Simulation summary

compound; space group; case; functional; mobility of holes at 900 K by AMSET [cm²/(V s)]; Seebeck coefficient with 10¹⁹ holes per cm³ at 900 K by AMSET [μV/K]; peak power factor with holes at 900 K by AMSET [μW/(cm K²)]
lanthanum aluminum telluride (La3AlTe6); Cmc2_1, No. 36; temperature: 900, carriers: holes, doping: 19; AMSET, without screening, in r2SCAN with spin-orbit coupling; 2; 499; 2.7